Q: What does r2SCAN ΔSCF on r2SCAN+rVV10 geometries give for an O atom (bonded to H and C, and to Zn of the surface; donating an H bond to O) of intact adsorbed MeOH on fluorinated wurtzite ZnO(10-10), with 11.9 F per nm² (coverage 0.75 per nm²) (remark: its lab check passed, but had no case like this; the surface is metastable, as it has a lower form)?
A: The O 1s core-level binding energy (CLBE, from the surface's pre-adsorption vacuum level, aligned to one measured peak) is 539.01 eV, the O 1s chemical shift referenced to the substrate's own O 1s line is 1.84 eV, the ΔBE_initial(O 1s) vs. substrate peak is 0.15 eV and the final-state relaxation term in BE(O 1s) − BE(substrate O 1s) is 1.69 eV.

Q: What does PBEsol ΔSCF on r2SCAN+rVV10 geometries give for a surface O atom (bonded to Si, and to O of the adsorbate; 2.2 Å below the adsorbate-free surface's top heavy atom) beside adsorbed atomic O on α-quartz SiO2(10-10) with 7.6 vicinal silanols per nm² (coverage 0.76 per nm²) (remark: its lab check passed, but had no case like this; at best metastable, as a reacted form is lower; a bond of the surface opens; less sure, as electrons probably drifted into a level that the hole pulls down)?
A: The O 1s core-level binding energy (CLBE, from the surface's pre-adsorption vacuum level, aligned to one measured peak) is 539.17 eV and the O 1s chemical shift referenced to the substrate's own O 1s line is 1.10 eV.

Task: estimate the HSE06 ΔSCF on r2SCAN+rVV10 geometries result for an O atom (in C4H13HfN2O; bonded to H and Hf, and to Hf of the surface) of the adsorbed product of the step O-Hf(NMe2)3* + H2O → O-Hf(NMe2)2(OH)* + HNMe2 (earlier: Hf(NMe2)4 binds at O-H and loses NMe2 as HNMe2) on hydroxylated monoclinic HfO₂(001) surface (7.6 bridging OH/nm²) (adsorbed at an areal density of 0.95/nm²) (remark: its lab check passed, but had no case like this; the product may have lower forms).
Answer: O 1s core-level binding energy (CLBE, from the surface's pre-adsorption vacuum level, aligned to one measured peak) 536.94 eV and O 1s chemical shift referenced to the substrate's own O 1s line 1.63 eV

Task: estimate the HSE06 ΔSCF on r2SCAN+rVV10 geometries result for an O atom (bonded to C, and to Al of the surface) of intact adsorbed CO2 on non-crystalline Al₂O₃ carrying 7.2 fluorine atoms per nm² of surface (adsorbed at an areal density of 0.90/nm²) (remark: its lab check passed, but had no case like this; one small patch, and a learned potential made the glass; the surface is metastable, as it has a lower form).
Answer: O 1s core-level binding energy (CLBE, from the surface's pre-adsorption vacuum level, aligned to one measured peak) 542.51 eV and O 1s chemical shift referenced to the substrate's own O 1s line 4.79 eV